Calculated properties

RPBE on rescaled r²SCAN geometries gives the W_Mo + C_i defect complex in Mo (Im-3m) (supercell of 108 sites, pair distance 1.96 Å, 4 shared host neighbours, C with 5 neighbouring Mo) (remark: not checked against measurements) a pair binding energy (positive when binding is favorable) of -0.079 eV. DFT-r2SCAN gives the v<sub>Ti</sub>–H<sub>i</sub> complex in TiSi (Pnma) a relaxation volume V<sub>rel</sub> calculated with a supercell of 192 lattice sites of -1.2 Å³, a shortest defect–Ti distance of 1.94 Å, a H–vacancy-centre distance of 1.97 Å and a Bader net charge of the hydrogen atom forming the defect of -0.48 e. LAK on r²SCAN geometries predicts that an In atom (bonded to 5 O; 2.74 Å from the defect) at interstitial H (charge -1; as a hydroxyl; nearest metals Zn at 2.4 Å, Zn at 2.6 Å, Ga at 2.7 Å, In at 2.7 Å and In at 3.0 Å) in amorphous oxide with a metal composition of In:Ga:Zn = 3:2:1 (remark: such values missed their lab check, which had only other elements; a learned potential made the glass; metals trap two of the electrons, and in HSE06 such forms are almost never as stable as charge +1; includes a lasting rearrangement of the glass; the sign means little, as η is near 1) has a ¹¹⁵In quadrupolar coupling constant C_Q of -112 MHz. a mean-field microkinetic model on optB88-vdW//rev-vdW-DF2 (worse than guessing on published processes) gives the Ir(C2H4)2Cp/O<sub>2</sub>/H<sub>2</sub> thermal ALD process for Ir on Ir(211) (doses: 10 Pa for 2 s then 100 Pa for 10 s then 100 Pa for 10 s, with 5 s purges) (remark: this model missed its lab check; every site acts as a step edge in the model; the precursor already loosens a ligand as it lands; the model has no sink for the precursor's carbon, so any that stays limits growth; self-limited growth, with solid IrO2 favoured) a net GPC (Ir, 100 °C) of 1.6 atoms/nm². RPBE//rev-vdW-DF2 predicts that the elementary step AlH(CH<sub>3</sub>)<sub>2</sub>* → Al(CH<sub>3</sub>)<sub>2</sub>* + H* on IrAl(110) (Al/Ir termination, CH<sub>2</sub>CHCH<sub>2</sub> precoverage 2.9 nm⁻²) (in-plane cell area 1.02 nm²) (remark: an earlier saddle may be higher; the clean surface's value is doubtful) has a ΔΔE_TS (covered − clean, each vs. gas phase) of 1.48 eV. optB88-vdW on rev-vdW-DF2 geometries gives an ordered monolayer of the alkyne C8H6 (R-C≡CH → RCC* + ½ H2, R = phenyl) on bare TiN(100) (3.74 molecules per nm², 1 per cell) (remark: not checked against measurements) a reaction energy per molecule relative to the uncoated surface and gas-phase molecules (negative = favorable) of -0.90 eV. LAK on r²SCAN geometries predicts that an O atom (bonded to 3 In and 1 Ga at 2.00 to 2.36 Å) in amorphous In-Ga-Zn oxide (In:Ga:Zn = 10:1:1) (defect-free, quenched sample 6) (remark: such values missed their lab check; a learned potential made the glass) has a ¹⁷O QCC (C_Q) of 1.51 MHz. DFT-r2SCAN predicts that an O atom (bonded to 1 In, 1 Ga and 2 Zn; to 1 Ga and 2 Zn without the defect; 3.29 Å from the defect) at interstitial H (charge +1; as a hydroxyl; nearest metals Ga at 2.2 Å, Zn at 2.3 Å, Zn at 2.3 Å, Zn at 2.7 Å and Zn at 2.8 Å) in amorphous oxide with a metal composition of In:Ga:Zn = 1:3:6 (remark: such values missed their lab check; a learned potential made the glass; includes a lasting rearrangement of the glass) has a ¹⁷O QCC (C_Q) of -2.13 MHz and an EFG tensor asymmetry of 0.79. r²SCAN with semicore states gives a Ga atom (bonded to 4 O at 1.82 to 1.89 Å) in amorphous ternary oxide containing gallium and zinc in a mole ratio of 1 to 5 (quenched structure 4, no defects) (remark: such values missed their lab check; a learned potential made the glass) a gallium-71 quadrupolar coupling C_Q of 19.9 MHz. scalar-relativistic CCSD(T) gives an isolated pair of neutral P and Cd atoms (lowest electronic state found, head-on collision, by centre-of-mass energy) (remark: not checked against measurements; a point of its curve is missing) a closest-approach distance at 3 eV of 1.838 Å. r²SCAN+rVV10 gives the band of the antisymmetric Cu-O stretch of O bonded to three Cu (2 modes per cell) at the reacting site after the step MoO2Cl2 → MoOCl2* + O* on bare Cu(111) (0.9 nm² cell) (remark: such values missed their lab check in r2SCAN+rVV10; the product may have lower forms) an intensity-weighted centroid of the harmonic frequencies of 440 cm^-1. HSE06 ΔSCF on r²SCAN geometries gives the v<sub>Sn</sub>–Y<sub>Sn</sub> complex in alpha-SnO (charge -1, atom: O with 2 Sn at 2.12 to 2.25 Å, 1 Y at 2.18 Å and 1 O at 2.62 Å, part of the defect) (remark: such values missed their lab check) an O 1s core-level shift relative to the perfect crystal of -0.82 eV. r²SCAN+rVV10//rev-vdW-DF2 gives SiH<sub>2</sub>I<sub>2</sub>* → SiHI<sub>2</sub>* + H* on Ni/Si-terminated NiSi(111) with 1.3 iPr-amd per nm² (1.54 nm² cell, iPr-amd: N,N'-diisopropylacetamidinate) (remark: the same calculation in rev-vdW-DF2 missed its lab check on clean surfaces' barriers; an adsorbed state may be short-lived; the top lies below the separated reactants or products) an activation energy from the adsorbed reactant of -0.10 eV. HSE06 ΔSCF on r²SCAN+rVV10 geometries gives an N atom (in C6H18N3Ti; bonded to 2 C and Ti) of reacted Ti(NMe2)4 (split into C6H18N3Ti (on N and Si) and C2H6N (on Si)) on clean (0001) surface of β-Si<sub>3</sub>N<sub>4</sub> (0.67 nm⁻² coverage) (remark: not checked against measurements; the surface is metastable, as it has a lower form; other products may be lower) a N 1s core-electron binding energy shift ΔCEBE relative to N with 2 C and Ti as bonded neighbours in Ti(NMe2)4 vapour of 0.54 eV. HSE06 ΔSCF predicts that an O atom (bonded to 1 H at 0.97 Å and 2 In at 2.09 to 2.18 Å; bonded to the added H; 2.7 Å into the amorphous In2O3 from the interface) at interstitial H (charge +1; 2.1 Å into the amorphous In2O3 from the interface) in a stack of amorphous HfO<sub>2</sub> film on amorphous In<sub>2</sub>O<sub>3</sub> (remark: atoms' shifts narrowly missed their lab check; one small model of the interface) has an O 1s binding energy shift relative to the average inside the defect-free amorphous In<sub>2</sub>O<sub>3</sub> of 1.78 eV. ωB97M-V//ωB97X-D3(BJ) gives the gas-phase reaction Hf(N(CH3)2)3Cp + cyclo[NHSiH2NHSiH2] → Hf(NHSiH2NHSiH2(cyclo[CHCHCHCHCH]))(N(CH3)2)3 (second reactant: a molecular model of a silazane ring of two Si; surface modeled: silicon nitride) (remark: not checked against measurements; the new group bends back onto the metal, which a surface may not allow; a structure keeps a stray imaginary mode) an enthalpy of reaction at 298 K of -17.5 kJ mol⁻¹, a Δ<sub>r</sub>G(100 °C, 1 bar) of 49.6 kJ mol⁻¹, a Δ<sub>r</sub>G(200 °C, 1 bar) of 68.8 kJ mol⁻¹, a Δ<sub>r</sub>G(300 °C, 1 bar) of 87.9 kJ mol⁻¹ and a Δ<sub>r</sub>G(400 °C, 1 bar) of 107.1 kJ mol⁻¹.